Simulation summary

Compound & Method & Remark & Result \\
\hline
the Σ3 (110) twist grain boundary in rock-salt HfN & DFT (r2SCAN) & - & maximum interstitial hole radius (hole center to nearest nucleus) 2.52 angstrom \\
(21-33) twin boundary in MoP with the WC structure & DFT (r2SCAN) & - & maximum interstitial hole radius (hole center to nearest nucleus) 2.21 angstrom \\
Σ19 (331)[1-10] symmetric tilt grain boundary in fcc Al & DFT (r2SCAN) & - & maximum interstitial hole radius (hole center to nearest nucleus) 2.24 angstrom \\
asymmetric 27.8° grain boundary (2 -8 7)/(-10 4 1) (Σ13) in fluorite CoSi2 & DFT (r2SCAN) & a lower structure may exist & distance from the center of the largest interstitial hole to the nearest nucleus 2.42 angstrom \\
C11b-phase MoSi2 bicrystal boundary of symmetric tilt type, with grain boundary plane (201) and rotation axis [010] & DFT (r2SCAN) & - & maximum interstitial hole radius (hole center to nearest nucleus) 2.32 angstrom \\
39-degree asymmetric boundary where the (2 -1 2) face of one C11b WSi2 grain meets the (3 -7 14) face of another & DFT (r2SCAN) & a lower structure may exist & distance from the center of the largest interstitial hole to the nearest nucleus 2.23 angstrom \\
the (32-51) twin boundary in WC-type WC & DFT (r2SCAN) & a lower structure may exist & maximum interstitial hole radius (hole center to nearest nucleus) 2.02 angstrom \\
asymmetric Σ9 (111)/(-1-15) grain boundary with tilt axis [1-10] in face-centered cubic rhodium & DFT (r2SCAN) & - & maximum interstitial hole radius (hole center to nearest nucleus) 2.02 angstrom \\